## ferroelectric orthorhombic HfO2, O self-interstitial (O_i), net magnetization 1 μB (q = -1), 0 μB (q = -2)
hybrid DFT (HSE06) results
remark: one charge is never the lowest (negative U); such values missed their lab check
emission width at 0 K (electron capture at charge -1): 0.64 eV

## CuAu-I ordered In0.5Ga0.5As, As-on-Ga antisite (As_Ga), net magnetization 0 μB (q = +2), 1 μB (q = +1)
DD-r2SCAN results
remark: such values missed their lab check
emission width at 0 K (electron capture at charge +2): 0.13 eV

## α-Al2O3 in R-3c, Mo incorporated on the Al sublattice (Mo_Al), net magnetization 3 μB (q = 0), 2 μB (q = -1)
DD-r2SCAN results
remark: such values missed their lab check
emission width at 0 K (hole capture at charge -1): 0.77 eV

## monoclinic ZrO2 in P21/c, Pt incorporated on the Zr sublattice (Pt_Zr), spin magnetic moments of 1 and 0 μB in charge states -3 and -4, respectively, metastable in charge state -4
DFT (r2SCAN) results
remark: one charge is never the lowest (negative U); it has rearranged away from the named sites; the host also self-traps holes; such values missed their lab check
emission width at 0 K (hole capture at charge -4): 0.46 eV